Relaxed structures from a DFT study of the In vacancy at the In core of the Lomer edge dislocation in InP (F-43m)

They can include metastable forms and reference structures, such as a clean host or a free molecule. Learned potentials proposed many of the starting structures, and made any amorphous part.

The defect in the dipole's cell (In279P280, charge +1), relaxed in r2SCAN:
559
Lattice="20.6708 -20.9767 -2.0937 20.6722 20.9767 2.0832 0 0 16.707" pbc="T T T"
In 12.974 -6.767 -0.146
In 20.715 -18.771 -0.015
P 22.881 -17.278 -0.019
P 18.738 -17.217 -0.015
In 21.252 -12.773 -0.011
In 25.393 -12.803 -0.011
In 17.186 -12.633 -0.013
In 13.127 -12.461 -0.017
P 23.339 -11.264 -0.012
P 27.55 -11.344 -0.01
P 19.269 -11.201 -0.01
P 11.021 -11.107 -0.016
P 15.206 -11.079 -0.019
In 8.959 -6.902 -0.016
In 17.131 -6.818 -0.018
In 21.157 -6.73 -0.016
In 25.333 -6.73 -0.012
In 29.576 -6.647 -0.011
In 33.817 -6.646 -0.011
P 6.993 -5.368 -0.014
P 15.051 -5.394 0.004
P 10.873 -5.237 -0.042
P 19.067 -5.215 -0.018
P 23.2 -5.223 -0.013
P 27.399 -5.177 -0.012
P 35.995 -5.175 -0.013
P 31.697 -5.062 -0.011
In 5.778 -0.871 -0.014
In 16.329 -0.863 -0.002
In 1.603 -0.776 -0.007
In 20.47 -0.776 -0.007
In 24.679 -0.743 -0.011
In 28.966 -0.655 -0.014
In 34.432 -0.654 -0.016
In 38.725 -0.742 -0.017
In 12.461 -1.144 0.132
In 9.776 -1.299 0.229
In 15.136 -9.617 2.028
P 13.035 -8.2 1.972
P 20.237 -20.21 2.077
In 23.128 -15.792 2.069
In 18.999 -15.743 2.072
P 21.113 -14.256 2.073
P 25.291 -14.328 2.068
P 17.111 -14.079 2.069
In 23.343 -9.756 2.074
In 27.539 -9.791 2.077
In 11.028 -9.699 2.065
In 19.262 -9.746 2.073
P 8.952 -8.299 2.07
P 25.435 -8.254 2.075
P 17.232 -8.238 2.071
P 21.286 -8.215 2.072
P 29.618 -8.204 2.078
In 7.062 -4.015 2.124
In 14.975 -4.011 2.121
In 18.89 -3.771 2.085
In 23.007 -3.743 2.082
In 27.257 -3.665 2.078
In 36.136 -3.664 2.076
In 31.697 -3.511 2.077
P 5.262 -2.276 2.081
P 16.785 -2.28 2.093
P 20.872 -2.226 2.083
P 25.039 -2.214 2.078
P 38.355 -2.211 2.072
P 29.363 -2.122 2.075
P 34.031 -2.121 2.073
In 8.542 1.953 2.054
In 13.54 2.021 2.11
In 4.234 2.16 2.073
In 17.831 2.171 2.083
In 22.012 2.205 2.079
In 26.104 2.239 2.076
In 37.293 2.242 2.07
In 29.921 2.747 2.071
In 33.474 2.748 2.071
P 11.032 3.205 2.086
P 6.496 3.57 2.061
P 15.588 3.613 2.093
P 19.853 3.708 2.079
P 23.987 3.757 2.077
P 27.813 4.058 2.072
P 35.583 4.059 2.069
P 31.698 4.461 2.071
In 8.945 8.02 2.087
In 13.107 8.02 2.09
In 17.329 8.175 2.086
In 21.468 8.204 2.08
In 25.525 8.33 2.074
In 29.588 8.514 2.071
P 11.026 9.613 2.086
P 15.172 9.633 2.085
P 19.383 9.715 2.081
P 23.451 9.777 2.076
P 27.5 9.882 2.07
In 17.389 14.247 2.079
In 21.558 14.247 2.071
In 25.576 14.174 2.052
P 19.52 15.758 2.075
P 23.644 15.773 2.062
In 11.002 -4.1 2.231
P 12.969 -2.573 2.173
P 9.051 -2.559 2.278
In 17.177 -12.62 4.141
P 15.201 -11.052 4.116
In 27.523 11.296 4.149
P 25.479 12.749 4.146
In 20.702 -18.762 4.165
P 22.859 -17.257 4.165
P 18.727 -17.209 4.163
In 21.251 -12.775 4.161
In 25.393 -12.809 4.157
In 13.135 -12.453 4.156
P 23.34 -11.267 4.16
P 27.548 -11.347 4.164
P 19.269 -11.198 4.161
P 11.026 -11.098 4.151
In 8.948 -6.93 4.185
In 13.095 -6.928 4.151
In 17.189 -6.839 4.176
In 21.197 -6.747 4.168
In 25.353 -6.738 4.167
In 29.582 -6.65 4.166
In 33.809 -6.65 4.166
P 6.934 -5.446 4.191
P 15.109 -5.442 4.191
P 19.122 -5.233 4.172
P 23.231 -5.23 4.168
P 27.412 -5.179 4.166
P 35.979 -5.177 4.164
P 31.695 -5.062 4.165
In 1.574 -0.767 4.173
In 5.732 -0.845 4.171
In 16.329 -0.843 4.182
In 20.479 -0.771 4.172
In 24.685 -0.742 4.167
In 28.968 -0.654 4.164
In 34.425 -0.653 4.162
In 38.708 -0.74 4.161
P 7.931 0.642 4.185
P 14.124 0.634 4.197
P 3.762 0.736 4.172
P 18.296 0.739 4.176
P 22.485 0.764 4.169
P 26.699 0.819 4.165
P 36.694 0.821 4.159
P 30.58 1.367 4.161
P 32.813 1.368 4.16
In 11.025 4.811 4.176
In 6.668 5.084 4.155
In 15.395 5.108 4.184
In 19.597 5.188 4.169
In 23.719 5.228 4.165
In 27.699 5.494 4.16
In 35.692 5.496 4.155
In 31.697 5.814 4.158
P 8.923 6.444 4.17
P 13.128 6.446 4.176
P 17.441 6.664 4.175
P 21.611 6.723 4.166
P 25.605 6.891 4.16
P 29.591 7.123 4.158
P 33.8 7.126 4.155
In 11.025 11.177 4.173
In 15.18 11.185 4.173
In 19.372 11.219 4.169
In 23.45 11.236 4.156
P 17.283 12.724 4.168
P 13.103 12.773 4.171
P 21.427 12.764 4.16
In 19.715 17.236 4.17
In 23.83 17.211 4.169
P 21.849 18.755 4.167
P 11.022 -5.557 4.25
In 9.677 -1.158 4.308
In 12.412 -1.201 4.257
In 18.993 -15.734 6.247
P 17.108 -14.065 6.234
In 11.025 -9.709 6.248
In 15.218 -9.707 6.245
P 13.122 -8.338 6.232
In 37.287 2.244 6.247
In 29.919 2.75 6.249
In 33.472 2.751 6.248
P 27.811 4.06 6.249
P 35.579 4.063 6.245
P 31.695 4.463 6.248
In 25.52 8.33 6.245
In 29.588 8.524 6.239
P 23.446 9.779 6.244
P 27.495 9.887 6.237
P 20.234 -20.208 6.255
In 23.12 -15.786 6.258
P 25.273 -14.306 6.258
P 21.107 -14.248 6.256
In 19.292 -9.76 6.258
In 23.362 -9.767 6.254
In 27.545 -9.796 6.255
P 8.923 -8.344 6.259
P 17.267 -8.26 6.263
P 25.447 -8.258 6.255
P 21.311 -8.226 6.257
P 29.62 -8.206 6.255
In 11.027 -4.123 6.323
In 7.06 -4.021 6.274
In 14.984 -4.024 6.28
In 18.898 -3.77 6.26
In 23.013 -3.744 6.257
In 27.26 -3.666 6.255
In 36.13 -3.665 6.252
In 31.695 -3.511 6.253
P 9.071 -2.584 6.321
P 12.979 -2.578 6.326
P 5.259 -2.281 6.255
P 16.787 -2.284 6.263
P 20.879 -2.224 6.26
P 25.043 -2.212 6.256
P 38.347 -2.21 6.251
P 29.363 -2.121 6.254
P 34.027 -2.12 6.251
In 8.506 2.039 6.268
In 13.542 2.02 6.286
In 4.211 2.187 6.259
In 17.836 2.184 6.266
In 22.014 2.211 6.258
In 26.103 2.242 6.254
P 11.024 3.219 6.269
P 6.455 3.623 6.266
P 15.588 3.616 6.277
P 19.858 3.719 6.263
P 23.989 3.764 6.256
In 8.942 8.016 6.258
In 13.105 8.015 6.264
In 17.324 8.168 6.268
In 21.465 8.203 6.253
P 11.024 9.609 6.261
P 15.169 9.63 6.262
P 19.376 9.711 6.258
In 25.527 14.134 6.26
In 17.366 14.24 6.259
In 21.521 14.232 6.256
P 19.488 15.749 6.256
P 23.597 15.746 6.254
In 20.704 -18.763 8.344
P 22.869 -17.266 8.349
P 18.731 -17.205 8.34
In 21.259 -12.773 8.348
In 17.207 -12.653 8.339
In 13.142 -12.466 8.335
P 23.344 -11.262 8.35
P 27.551 -11.343 8.348
P 11.025 -11.131 8.321
P 15.233 -11.103 8.338
In 8.966 -6.942 8.349
In 13.086 -6.937 8.324
In 21.193 -6.746 8.345
In 25.351 -6.737 8.344
In 29.581 -6.65 8.343
In 33.808 -6.649 8.343
P 6.942 -5.458 8.344
P 19.116 -5.233 8.347
P 23.228 -5.229 8.346
P 27.41 -5.178 8.343
P 35.978 -5.177 8.341
P 31.695 -5.062 8.342
In 1.568 -0.768 8.348
In 5.725 -0.839 8.334
In 20.473 -0.77 8.348
In 24.682 -0.741 8.345
In 28.966 -0.652 8.342
In 34.424 -0.652 8.34
In 38.705 -0.738 8.339
P 3.755 0.739 8.347
P 22.481 0.765 8.347
P 26.697 0.821 8.344
P 36.692 0.825 8.338
P 30.579 1.37 8.338
P 32.812 1.37 8.337
In 23.716 5.232 8.344
In 27.696 5.498 8.335
In 35.696 5.499 8.331
In 31.696 5.823 8.332
P 21.609 6.729 8.349
P 25.602 6.897 8.338
P 29.587 7.128 8.326
P 33.805 7.128 8.325
In 11.023 11.175 8.349
In 15.171 11.182 8.35
In 19.357 11.214 8.347
In 23.422 11.211 8.344
In 27.498 11.265 8.343
P 17.271 12.719 8.347
P 25.447 12.71 8.343
P 13.097 12.772 8.348
P 21.408 12.752 8.343
In 19.705 17.234 8.345
In 23.819 17.209 8.341
P 21.84 18.755 8.343
In 25.395 -12.8 8.351
P 19.278 -11.202 8.351
In 17.178 -6.837 8.352
P 11.023 -5.547 8.383
P 15.098 -5.441 8.363
In 9.663 -1.208 8.368
In 12.396 -1.222 8.411
In 16.32 -0.851 8.351
P 7.938 0.624 8.35
P 14.108 0.617 8.373
P 18.286 0.735 8.353
In 11.023 4.821 8.351
In 6.651 5.122 8.35
In 15.383 5.09 8.376
In 19.594 5.192 8.354
P 13.127 6.449 8.358
P 8.92 6.453 8.353
P 17.43 6.656 8.363
P 20.25 -20.216 10.435
In 23.128 -15.785 10.436
In 19.001 -15.742 10.434
P 21.113 -14.253 10.435
P 25.287 -14.316 10.439
P 17.116 -14.078 10.435
In 19.28 -9.75 10.439
In 23.352 -9.755 10.437
In 27.543 -9.789 10.436
In 11.03 -9.734 10.406
In 15.211 -9.699 10.432
P 8.951 -8.346 10.431
P 13.11 -8.348 10.402
P 25.441 -8.252 10.436
P 17.254 -8.247 10.447
P 21.298 -8.215 10.44
P 29.62 -8.202 10.434
In 7.029 -4.03 10.419
In 18.876 -3.768 10.433
In 22.999 -3.741 10.433
In 27.253 -3.664 10.431
In 36.134 -3.664 10.429
In 31.695 -3.51 10.43
P 9.075 -2.646 10.409
P 5.248 -2.279 10.416
P 16.764 -2.282 10.439
P 20.861 -2.225 10.436
P 25.033 -2.213 10.433
P 38.351 -2.211 10.428
P 29.36 -2.122 10.43
P 34.029 -2.121 10.429
In 8.504 2.054 10.409
In 4.217 2.17 10.442
In 17.818 2.172 10.445
In 22.005 2.208 10.437
In 26.1 2.244 10.432
In 37.289 2.248 10.426
In 29.919 2.754 10.425
In 33.472 2.755 10.424
P 11.012 3.217 10.445
P 6.454 3.623 10.445
P 19.843 3.708 10.442
P 23.982 3.761 10.434
P 27.809 4.064 10.426
P 35.58 4.068 10.424
P 31.695 4.469 10.422
In 8.944 8.023 10.441
In 13.103 8.022 10.443
In 17.326 8.178 10.443
In 21.463 8.205 10.44
In 25.514 8.324 10.433
In 29.581 8.51 10.42
P 11.024 9.615 10.441
P 15.168 9.634 10.442
P 19.378 9.717 10.441
P 23.445 9.778 10.442
P 27.489 9.873 10.437
In 25.532 14.131 10.431
In 17.366 14.24 10.436
In 21.521 14.23 10.431
P 19.488 15.748 10.433
P 23.599 15.741 10.426
In 11.023 -4.241 10.543
In 14.96 -4.022 10.453
P 12.928 -2.607 10.494
In 13.506 1.964 10.478
P 15.553 3.579 10.471
In 9.692 -1.029 12.208
In 12.947 -6.876 12.434
In 20.715 -18.764 12.521
P 22.879 -17.268 12.521
P 18.738 -17.213 12.521
In 21.254 -12.772 12.523
In 25.394 -12.8 12.525
In 17.192 -12.64 12.525
In 13.128 -12.454 12.52
P 23.34 -11.262 12.523
P 27.551 -11.342 12.524
P 19.272 -11.201 12.525
P 11.022 -11.1 12.522
P 15.216 -11.087 12.531
In 9.145 -6.88 12.468
In 17.137 -6.821 12.535
In 21.162 -6.731 12.528
In 25.335 -6.729 12.524
In 29.578 -6.646 12.522
In 33.818 -6.646 12.522
P 15.03 -5.458 12.523
P 7.064 -5.45 12.501
P 19.074 -5.218 12.53
P 23.204 -5.223 12.525
P 27.401 -5.176 12.521
P 35.997 -5.176 12.519
P 31.698 -5.062 12.518
In 5.734 -0.876 12.508
In 1.589 -0.771 12.525
In 16.264 -0.85 12.522
In 20.443 -0.774 12.524
In 24.667 -0.741 12.521
In 28.962 -0.653 12.519
In 34.429 -0.652 12.516
In 38.719 -0.74 12.516
P 7.9 0.644 12.529
P 3.781 0.717 12.538
P 18.245 0.718 12.536
P 22.458 0.755 12.526
P 26.687 0.817 12.52
P 36.702 0.82 12.515
P 30.579 1.368 12.512
P 32.813 1.369 12.512
In 11.022 4.823 12.53
In 6.665 5.107 12.543
In 15.389 5.111 12.533
In 19.593 5.192 12.527
In 23.716 5.229 12.524
In 27.699 5.497 12.517
In 35.694 5.501 12.514
In 31.697 5.819 12.512
P 8.923 6.454 12.532
P 13.125 6.452 12.532
P 17.436 6.665 12.53
P 21.608 6.724 12.526
P 25.602 6.891 12.522
P 29.591 7.126 12.514
P 33.802 7.13 12.514
In 11.026 11.18 12.529
In 15.18 11.188 12.529
In 19.373 11.223 12.529
In 23.449 11.232 12.53
In 27.52 11.279 12.527
P 17.283 12.725 12.528
P 25.479 12.736 12.537
P 13.103 12.775 12.527
P 21.429 12.764 12.529
In 19.711 17.235 12.52
In 23.818 17.203 12.511
P 21.844 18.754 12.52
P 13.999 0.526 12.589
In 12.351 -1.393 12.651
P 11.048 -5.338 12.776
P 20.261 -20.224 14.602
In 23.128 -15.787 14.609
In 19.001 -15.741 14.609
P 21.113 -14.254 14.609
P 25.288 -14.318 14.609
P 17.112 -14.079 14.611
In 19.271 -9.751 14.612
In 23.346 -9.755 14.61
In 27.541 -9.789 14.611
In 11.012 -9.691 14.613
In 15.167 -9.66 14.609
P 8.945 -8.28 14.588
P 13.075 -8.274 14.555
P 25.436 -8.253 14.609
P 17.241 -8.25 14.614
P 21.289 -8.217 14.61
P 29.619 -8.202 14.609
In 7.567 -4.094 14.571
In 14.633 -4.078 14.596
In 18.711 -3.757 14.606
In 22.934 -3.736 14.609
In 27.232 -3.663 14.608
In 36.17 -3.663 14.606
In 31.699 -3.514 14.607
P 5.663 -2.359 14.599
P 16.49 -2.333 14.606
P 20.748 -2.246 14.61
P 24.991 -2.221 14.608
P 38.417 -2.221 14.603
P 29.35 -2.126 14.605
P 34.05 -2.126 14.604
In 8.554 2.008 14.631
In 13.529 2.024 14.627
In 4.233 2.177 14.618
In 17.824 2.18 14.617
In 22.007 2.208 14.612
In 26.101 2.241 14.608
In 37.293 2.245 14.602
In 29.921 2.749 14.602
In 33.474 2.75 14.601
P 11.031 3.222 14.623
P 6.492 3.591 14.625
P 15.578 3.611 14.617
P 19.849 3.712 14.614
P 23.984 3.759 14.61
P 27.811 4.059 14.603
P 35.583 4.062 14.601
P 31.697 4.463 14.6
In 8.946 8.024 14.62
In 13.105 8.022 14.62
In 17.328 8.177 14.617
In 21.467 8.204 14.613
In 25.522 8.326 14.611
In 29.592 8.517 14.602
P 11.026 9.616 14.618
P 15.171 9.634 14.617
P 19.382 9.715 14.615
P 23.45 9.776 14.612
P 27.498 9.876 14.614
In 17.392 14.248 14.616
In 21.57 14.247 14.617
In 25.61 14.164 14.628
P 19.527 15.755 14.614
P 23.667 15.759 14.616
P 12.385 -2.791 14.806
P 10.316 -3.531 15.368
P 8.018 0.495 16.652
P 3.802 0.702 16.686
P 14.173 0.655 16.712
P 18.288 0.723 16.695
P 22.477 0.756 16.695
P 26.696 0.816 16.694
P 36.706 0.816 16.688
P 30.582 1.365 16.69
P 32.816 1.366 16.689
In 11.028 4.82 16.717
In 6.665 5.103 16.706
In 15.391 5.106 16.711
In 19.596 5.191 16.702
In 23.718 5.228 16.698
In 27.7 5.494 16.692
In 35.693 5.497 16.689
In 31.696 5.814 16.69
P 8.925 6.451 16.706
P 13.129 6.451 16.708
P 17.438 6.664 16.704
P 21.611 6.724 16.7
P 25.605 6.889 16.697
P 29.591 7.123 16.689
P 33.8 7.123 16.687
In 11.026 11.18 16.706
In 15.181 11.187 16.704
In 19.375 11.221 16.701
In 23.449 11.227 16.697
In 27.544 11.294 16.692
P 17.286 12.724 16.701
P 25.484 12.727 16.697
P 13.104 12.775 16.703
P 21.432 12.761 16.697
In 19.809 17.243 16.697
In 24.063 17.219 16.688
P 22.012 18.726 16.694
